Calculated properties

crystal	symmetry	functional	total magnetic moment per atom [μB/atom]
NbTi2Te6	P-31m, no. 162	r2SCAN+rVV10	0.00